Simulation summary

Compound, Case, Theory, Remark, Result
the gas-phase dissociation BH3(OMe2) → BH3 + Me2O, -, r2SCAN-D4//ωB97X-D3(BJ), not checked against measurements, dissociation energy at 0 K 0.83 eV
adsorbate-free W (110) facet, "surface W atom (bonded to 10 W, and to O of the adsorbate; 0.1 Å above the adsorbate-free surface's top heavy atom; one of 2 alike) beside reacted Si(OEt)4 (split into C6H15O3Si (on W) and C2H5O (on W)), coverage 0.88 × 10¹⁴ cm⁻²", PBEsol ΔSCF on r2SCAN+rVV10 geometries, "its lab check passed, but had no case like this; other products may be lower", BE(W 4f7/2) relative to the Fermi edge with single-line experimental calibration 31.35 eV; W 4f7/2 relative binding energy (substrate line set to zero) -0.04 eV
amorphous InGaZnO4, "Ga atom (bonded to 5 O; 3.75 Å from the defect) at interstitial H (charge -1; as H on metal; nearest metals Ga at 1.6 Å, In at 2.1 Å, In at 2.7 Å, Zn at 3.3 Å and In at 3.4 Å)", DFT-r2SCAN, such values missed their lab check; a learned potential made the glass; usually not the lowest form at this charge, ⁷¹Ga C_Q 31.6 MHz; EFG tensor asymmetry 0.34
amorphous In-Ga-Zn-O (In:Ga:Zn = 1:3:2), "O atom (bonded to 1 Ga and 2 Zn; to 2 Ga and 2 Zn without the defect; 2.86 Å from the defect) at an O vacancy (charge +2; the missing O was bonded to 3 Ga; nearest metals Ga at 1.7 Å, Ga at 1.9 Å, Zn at 3.1 Å, Zn at 3.3 Å and Ga at 3.4 Å)", LAK on r2SCAN geometries, such values missed their lab check; a learned potential made the glass; includes a lasting rearrangement of the glass, NQCC C_Q for ¹⁷O 4.25 MHz
gaseous Rh(Me-amd)(CO), "name: carbonyl(N,N'-dimethylacetamidinato)rhodium", r2SCAN-D4//ωB97X-D3(BJ), not checked against measurements, vertical ionization potential 7.00 eV; first adiabatic ionization energy 6.76 eV; vertical electron affinity 0.77 eV; EA_adiab 1.23 eV
the reaction Ni(tmeda)Cl2* + AlI2* → Ni(tmeda)Cl* + AlClI2* on Al/Ni-terminated NiAl(110), tmeda: tetramethylethylenediamine, harmonic transition-state theory on rev-vdW-DF2, this method missed its lab check on barriers; a pose with a barely broken bond is lower; further bonds break past the saddle, base-10 logarithm of the per-site reverse rate constant in s⁻¹ at 300 °C and unit coverages 2.2
surface reaction MoO((CH3)3CN)(ads) → MoO(ads) + (CH3)3CN(ads) on Mo(111), -, rev-vdW-DF2, this method puts whole depositions too far uphill, "energy change of the surface reaction, each species adsorbed on its own 0.72 eV"
aqueous cleavage of the Sn-O bond of Sn(OH)3-OSn(OH)2CH3 (a cluster model of a tin-oxo resist) by F⁻, "microsolvated by 3 extra waters, 1 mol/L etchant, metal binds the entering ligand first", PBE0-D3(BJ)/SMD//B3LYP-D4, "this method missed its lab check; the metal has fewer neighbors than in many solids, so may react far more easily than its film; the metal may hold too few waters; ωB97M-V's barriers on metals are below measured ones; forms with a further bridge, which can be much lower, were left out", ΔG‡ at 25 °C (maximum rise in G from the reactants or any prior minimum) 38.3 kJ mol⁻¹; per-bond log10 TST rate (rate in s⁻¹) for 1 M etchant at T = 25 °C 6.1